{"formula": "Hf2W2S7Se", "sg": "Pm", "xc": "PBE+D3(BJ)", "mean atomic volume [A^3/atom]": 19}
{"formula": "Ta2GeTe", "sg": "Imm2", "case": "+3% biaxial strain in the (010) plane", "xc": "CHGNet 0.3.0 (machine-learned potential)", "remark": "doubtful: it relaxed to a cell whose proportions differ from the given one's by over 8%", "mean atomic volume [A^3/atom]": 21}